{"compound": "hexagonal Zr6HfAl", "space_group": "P-6m2", "method": "HSE06", "formation energy [eV/atom]": -0.1}
{"compound": "tetragonal Rh2CuSn", "space_group": "P4/mmm", "method": "PET-OMat-S (machine-learned potential)", "formation energy [eV/atom]": -0.2}
{"compound": "hexagonal MgCoMn3O8", "space_group": "P63mc", "method": "SevenNet-l3i5 (machine-learned potential)", "remark": "not the ground state", "elastic constant C44 [GPa]": 38.18, "highest zone-centre vibration of the computed cell [cm⁻¹]": 639.8, "energy of mixing from Mg2Mn3O8 and Co2Mn3O8 in the P63mc structure [meV/atom]": -1.099, "Poisson's ratio (Hill average)": 0.326, "longitudinal speed of sound in a polycrystal [km/s]": 6.593, "transverse speed of sound in a polycrystal [km/s]": 3.349}
{"compound": "monoclinic ordered Ba0.75Sr0.25C2", "space_group": "C2", "system": "+3.6% shear strain between [100] and [010]", "method": "PBEsol+D3(BJ)", "computed band gap [eV]": 2.1}